DFT-r2SCAN gives Gd₂MgZrO₆ (P2₁/c, No. 14) a lowest optical phonon frequency at Γ of 79 cm⁻¹. DFT-r2SCAN predicts that ErSc₄SbAs₄ (I4/m, No. 87) has a lowest optical phonon frequency at Γ of 74 cm⁻¹ and a highest zone-centre vibrational wavenumber excluding the longitudinal-optical (LO) shift of 240 cm⁻¹. DFT-r2SCAN gives orthorhombic GdAlO₃ a lowest optical phonon frequency at Γ of 96 cm⁻¹. DFT-r2SCAN gives GdTaO₄ (P2₁/c, No. 14) a lowest optical phonon frequency at Γ of 53 cm⁻¹.